| crystal | space group | theory | formation energy [eV/atom] |
|---|---|---|---|
| Ca2AlIn3O8 | Pm | PBEsol | -2.2 |
| Ga4BAs5 | I-4m2, no. 119 | r2SCAN | -0.3 |